Simulation summary

The Sc–vacancy complex (Sc_Ga–V_Ga) in GaN (charge -2, spin 1/2, about C1 symmetry, nucleus: Ga with 4 N at 1.92 to 1.96 Å, 1.92 Å from the atom with the most spin, the higher in isotropic coupling's size of 2 such) was studied in DFT-HSE06 (remark: the isotropic part lacks core polarization), where its smallest-magnitude principal value of the ⁶⁹Ga hyperfine tensor equals -101 MHz, its middle principal value of A(⁶⁹Ga) by magnitude equals -104 MHz and its largest-magnitude principal value of the ⁶⁹Ga hyperfine tensor equals -105 MHz.